First-principles data

With HSE06, we obtain for Gd<sub>2</sub>BiO<sub>2</sub> [#139] (under biaxial strain of +2% in the (001) plane) a DOS within ~0.2 eV of E<sub>F</sub> of 0.112 states/eV per atom, a near-E<sub>F</sub> spin polarization of -1.83 %, a max. atomic spin moment m<sub>s</sub> of 6.938 μB, an energy relative to the unstrained structure of 9.095 meV atom⁻¹ and a mean in-plane stress σ<sub>∥</sub> (positive = tensile) of 3.348 GPa.
With PBEsol+SOC, we obtain for YGa<sub>3</sub> [#139] a DOS within ~0.4 eV of E<sub>F</sub> of 0.504 states/eV per atom.
With LDA, we obtain for Zr<sub>6</sub>GaP<sub>2</sub> [#189] (under biaxial strain of +3% in the (0001) plane) a DOS within ~0.2 eV of E<sub>F</sub> of 0.376 states/eV per atom.
Calculations on Ni<sub>2</sub>Cu<sub>3</sub>Au<sub>3</sub> [#10] with PBEsol+DMFT yield a maximum PM-phase persistent d-shell moment of 0.394 μB, an instantaneous d-shell moment (maximum over sites) of 1.016 μB and a QP mass enhancement of 2.074.
With r²SCAN, we obtain for Mg<sub>5</sub>TeSe<sub>4</sub> [#71] (remark: doubtful) an electron effective mass of 0.30 m0.
Calculations on TaS [#109] with PBEsol yield an elastic constant C<sub>13</sub> of 155.9 GPa, an elastic constant C<sub>33</sub> of 298.3 GPa, an elastic constant C<sub>44</sub> of 109.2 GPa, a ν<sub>VRH</sub> of 0.294, a v<sub>L</sub> (polycrystal) of 5.508 km s⁻¹ and an isotropic aggregate V<sub>S</sub> of 2.976 km s⁻¹.
With PET-OMat-S (machine-learned potential), we obtain for Pd<sub>9</sub>CuSn<sub>2</sub> [#123] (under uniaxial strain of +1% in the [110] direction) an energy relative to the unstrained structure of 0.460 meV atom⁻¹ and a longitudinal stress in uniaxial tension (+) or compression (−) of 0.938 GPa.
With PBEsol+DMFT, we obtain for LaNi2Si2N [P4/mmm] a maximum PM-phase persistent d-shell moment of 0.067 μB, an instantaneous d-shell moment (maximum over sites) of 1.043 μB and a QP mass enhancement of 1.179.